amorphous InGaZnO4 with 6.9 OH per nm², C atom (bonded to H and 2 C; C-C 1.38 to 1.45 Å) of intact adsorbed Pt(MeCp)Me3, coverage 0.86 per nm² by r2SCAN ΔSCF on r2SCAN+rVV10 geometries (remark: not checked against measurements; one small patch, and a learned potential made the glass; the surface is metastable, as it has a lower form; partly dissociated, with a bond stretched by over 18%; a bond of the surface opens) -> core-level C 1s binding-energy shift (relative to C bonded to H, 2 C and Pt in gaseous Pt(MeCp)Me3, 1.43, 1.43 and 2.33 Å from its heavy neighbours) -1.34 eV, initial-state part of the C 1s shift (relative to C bonded to H, 2 C and Pt in gaseous Pt(MeCp)Me3, 1.43, 1.43 and 2.33 Å from its heavy neighbours) -0.45 eV, final-state (screening) part of the C 1s shift (relative to C bonded to H, 2 C and Pt in gaseous Pt(MeCp)Me3, 1.43, 1.43 and 2.33 Å from its heavy neighbours) -0.89 eV
non-crystalline In–Ga–Zn oxide with [In]:[Ga]:[Zn] = 2:1:2, In atom (bonded to 4 O; to 5 O without the defect; 2.60 Å from the defect) at an O vacancy (charge +2; the missing O was bonded to 2 In, 1 Ga and 1 Zn; nearest metals Zn at 2.0 Å, Ga at 2.5 Å, In at 2.6 Å, In at 2.7 Å and Ga at 2.8 Å) by LAK on r2SCAN geometries (remark: such values missed their lab check, which had only other elements; a learned potential made the glass) -> indium-115 quadrupolar coupling C_Q 211 MHz
the reaction N2O* → N2* + O* on Ru(0001) precovered with 1.3 cod per nm², 1.59 nm² cell, cod: 1,5-cyclooctadiene by RPBE//rev-vdW-DF2 (remark: the clean surface's value is doubtful; the clean surface's cell may differ in width) -> change in transition-state energy from the clean surface, with both energies relative to the gas 0.00 eV
interstitial C at the coincidence interface of Al-terminated θ-CuAl2(001) with Ta-terminated WC-type TaN(0001), one solute atom per 1.08 nm², matched at 3:15 surface cells, rotated by 15°, TaN strained by 0.1% and -3.7% by DFT (r2SCAN) (remark: not checked against measurements; an idealized interface, with no sites tried inside the TaN; the fracture surfaces are metastable; may depend strongly on the coverage; the host has moments that may be an artifact; the conductor would break within itself first) -> free-surface segregation energy (interstitial, bulk CuAl2 reference, solute on the TaN fracture face, negative = binding) -1.39 eV
the reaction Si3H8* → SiH3SiH2SiH2* + H* on Si-terminated C54-TiSi2(111) precovered with 10.3 CH3 per nm², 1.36 nm² cell by harmonic transition-state theory on r2SCAN+rVV10//rev-vdW-DF2 (remark: the same calculation in rev-vdW-DF2 missed its lab check on clean surfaces' barriers; the surface itself rearranges; it may split as it lands; the layer has a lower arrangement that the search missed; the layer rearranges into a lower form than its reference; may include a further rebuilding of the surface; the barrier may be too low, as DFT didn't follow the whole path) -> log10 k_fwd (s⁻¹) at 200 °C -6.3, log10 k_fwd (s⁻¹) at 300 °C -3.1, log10 k_fwd (s⁻¹) at 400 °C -0.9
cubic Sc2O3 (Ia-3), Mg on Sc's site next to N on O's site, charge 0, on the Sc site with 6 O at 2.08 to 2.16 Å by DFT (r2SCAN) (remark: such values missed their lab check) -> initial-state ΔEB(O 1s), defective minus perfect crystal, for a single atom 2.2 Å from the defect centre (lower signed value of 2 site types there) -0.24 eV, O 1s BE(defective) − BE(pristine), initial state only, single atom, higher-valued of 2 kinds of site at 2.2 Å from the defect centre -0.17 eV, ΔEB(O 1s) w.r.t. perfect bulk (initial-state approx., 1 atom, 2.3 Å from defect center) -0.22 eV, initial-state ΔEB(O 1s), defective minus perfect crystal, for a single atom 3.0 Å from the defect centre (lower signed value of 2 site types there) -0.33 eV, O 1s BE(defective) − BE(pristine), initial state only, single atom, higher-valued of 2 kinds of site at 3.0 Å from the defect centre 1.77 eV, ΔEB(O 1s) w.r.t. perfect bulk (initial-state approx., 1 atom, 3.2 Å from defect center) -0.10 eV
tantalum disilicide (P6222, hexagonal), vacancy-mediated migration of Sn, occupying the Si lattice site, associated with a missing Si atom by DFT (r2SCAN) -> tin Bader net charge in the minimum-energy state -0.12 e, magnetic moment of Sn in the lowest-energy state 0 Bohr magnetons, ground-state relaxation volume 7.5 Å³, minimum Sn-Ta distance in the ground state 2.66 angstrom, minimum Sn-Si distance in the ground state 2.68 angstrom
hexagonal La2O3 (P-3m1), Fe on La's site, charge 0, spin 5/2, about C3v symmetry, nucleus: Fe with 4 O at 1.90 to 1.93 Å, part of the defect and with the most spin by DD-PBE0 on HSE06 geometries -> ∫(ρ↑ − ρ↓) dV over the atom's Voronoi cell 4.168 electrons
N replacing one Si atom near the interface of the Si3N4/Si(001) stack after H addition, 4.3 Å from interface 1 on the Si side by DFT (r2SCAN) (remark: one site in one model; the passivant doesn't stay bonded at the defect; not checked against measurements) -> energy of the passivation reaction with respect to free H2 molecules, for a Fermi level at the center of the Si bandgap (negative values exothermic) -0.27 eV
HZO (Pc, monoclinic), Ti incorporated on the Hf sublattice next to Y incorporated on the Zr sublattice (Ti_Hf–Y_Zr), polar orthorhombic phase, Hf and Zr in alternate (001) planes, charge 0, spin 1/2, about C1 symmetry, nucleus: Hf with 7 O at 2.09 to 2.25 Å, 2.11 Å from the atom with the most spin by DD-PBE0 on HSE06 geometries (remark: a lower, rearranged state exists) -> ∫(ρ↑ − ρ↓) dV over the atom's Voronoi cell -0.005 electrons
α-Al2O3 (R-3c), N on O's site next to a vacancy of O, net spin 1 μB at charge +2 and 0 μB at charge +1, in a metastable form at charge +2 by HSE06 + one-dimensional multiphonon theory (remark: such values missed their lab check badly, and real capture can be far faster) -> σp(T = 300 K) for direct multiphonon capture of a hole at a defect of charge +1 1.2e-17 cm², σp(T = 150 K) for direct multiphonon capture of a hole at a defect of charge +1 1.6e-18 cm², σp(T = 450 K) for direct multiphonon capture of a hole at a defect of charge +1 2.8e-17 cm², Cp (300 K, direct multiphonon capture, defect charge q = +1 before capture) 9.2e-11 cm³/s, activation energy of the hole capture cross section near 300 K for charge state +1 0.06 eV
Si(110):H (1 H per top Si), etch step (*Si)(*SiH)2SiH + I(g) → (*Si)(*SiH)2Si• + HI(g) (I• taking H), 1.25 nm² supercell by r2SCAN+rVV10 (remark: this method missed its lab check on barriers; a barrierless path may exist; no saddle was found; semilocal DFT tends to lower or remove radicals' barriers) -> activation energy Ea with respect to the adsorbed reactant state 0.56 eV
NO on the Al-terminated (110) surface of D0₂₃ ZrAl3 by rev-vdW-DF2 (remark: this method missed its lab check; some starts fell apart, so it may be short-lived) -> adsorption energy, with more negative values meaning stronger binding -3.22 eV, energy of formation from NH3(g), H2O(g) and H2(g) 0.99 eV
hydroxylated w-ZnO(0001) with a bridging OH coverage of 5.6 nm⁻², surface O atom (bonded to Zn, and to Sn of the adsorbate; 0.7 Å above the adsorbate-free surface's top heavy atom) beside the adsorbed product of the step O-H* + Sn(tBu)(NMe2)3 → O-Sn(tBu)(NMe2)2* + HNMe2, adsorbate coverage of 0.92 per nm² by r2SCAN+rVV10 (remark: the slab has an unscreened polarization field; the product may have lower forms) -> r(O-Zn) 1.92 angstrom, O(surface)-Sn(adsorbate) bond distance 1.98 angstrom
HfSiO4 (I41/amd), B on Si's site next to P on Si's site, charge +1, spin 1/2, about Cs symmetry, nucleus: Hf with 8 O at 2.06 to 2.32 Å, 2.32 Å from the atom with the most spin by r2SCAN on HSE06 geometries -> ∫(ρ↑ − ρ↓) dV over the atom's Voronoi cell -0.007 electrons
Pca2₁ Hf0.5Zr0.5O2 with 3.12% Be on cation sites, compensated by vacancies on 1.56% of O sites, ε = +2% (biaxial), (001) film, Zr16Hf15BeO63 SQS supercell, uniform P reversal, spacer and polar layers trading places by DFT (PBEsol) (remark: not checked against measurements) -> energy barrier for polarization reversal 23.0 meV per formula unit, reaction energy of polarization switching, E_final − E_initial, without dopant rearrangement -3.1 meV per formula unit, ferroelectric polarization Ps along c, half of the total reversal 2P_s 41.1 μC cm⁻²
hafnium nitride (Fm-3m, cubic), free-standing (100) nanofilm (thickness 2.25 nm), 10-atomic-layer-thick film by PBEsol + non-self-consistent spin-orbit coupling on rescaled r2SCAN geometries -> density of states at the Fermi level 0.305 states/(eV atom)
wurtzite GaN (P63mc), As on N's site next to Ge on Ga's site, charge +1 by DFT (r2SCAN) (remark: such values missed their lab check) -> initial-state EB(defective) − EB(pristine) for N 1s, averaged over 3 atoms 2.4 Å from the defect center 0.94 eV
α-cristobalite SiO2(101) with 4.9 single silanols per nm², reaction Ga-O-H* + TiCl4 → Ga-O-TiCl3* + HCl (next cycle's ligand exchange; following O-H* + GaMe3 → O-GaMe2* + CH4 and then O-GaMe2* + H2O → O-GaMe(OH)* + CH4 and then O-GaMe(OH)* + H2O → O-Ga(OH)2* + CH4; the grafted Ga is bonded to one O and one OH of the surface), 1.63 nm² cell by r2SCAN+rVV10 (remark: the starting surface has a lower form; charges from the smooth valence density) -> Bader charge on the reacting O atom in the transition state -1.20 e, Bader charge on the reacting H atom in the transition state 0.56 e, Bader charge on the reacting Ti atom in the transition state 2.08 e, Bader charge on the reacting Cl atom in the transition state -0.62 e
Zn on In's site beside a vacancy of Se in free-standing monolayer InSe by hybrid DFT (HSE06) (remark: not checked against measurements) -> formation energy when neutral (from hcp Zn, solid In and solid Se) 2.84 eV
Cl_O in amorphous In-Ga-Zn-O (In:Ga:Zn = 3:2:1) by HSE06 (relaxed in HSE06) (remark: a learned potential made the glass; not checked against measurements; some of the neutral vacancies are shallow in r2SCAN, and may ionise in a larger cell) -> standard deviation over sites of the Fermi level, counted upwards from the conduction band minimum, at which the ion takes two electrons and parts into a neutral O vacancy and a distant ion (charge +1) 0.30 eV
amorphous In-Zn oxide (In:Zn = 1:3), O atom (bonded to 2 In and 2 Zn; 3.06 Å from the defect) at interstitial H (charge -1; as H on metal; nearest metals Zn at 1.6 Å, Zn at 1.7 Å, Zn at 2.7 Å, In at 2.9 Å and Zn at 3.2 Å) by DFT (r2SCAN) (remark: such values missed their lab check; a learned potential made the glass; usually not the lowest form at this charge; includes a lasting rearrangement of the glass) -> ¹⁷O QCC (C_Q) 1.33 MHz, ηQ 0.34
O vacancy with added H near the HfO2/Ge(001) interface, in amorphous HfO2, 0.4 Å from interface 1, where the upper (001) face of Ge meets HfO2 by HISS (remark: one site in one model; includes a wider rearrangement of the stack; not checked against measurements) -> hydrogen binding energy (positive when bound, relative to the free atom) for a charge-conserving reaction at q = 0 2.10 eV, H binding energy with respect to the isolated atom, Fermi energy at the valence-band edge of Ge (positive if binding is favourable) 4.48 eV
beta-silicon nitride, Hf incorporated on the Si sublattice next to a N-site vacancy (Hf_Si–V_N), at the N site with 3 Si neighbors (average distance 1.74 Å), spin moment 1 μB in the -2 charge state and 0 μB in the -3 charge state by DFT (r2SCAN) (remark: such barriers missed their lab check, and real ones can be far lower) -> classical thermal barrier for electron capture from the 1D configuration-coordinate model, starting charge state -2 0.13 eV, Marcus activation energy for electron capture by the defect in charge state -2 0.14 eV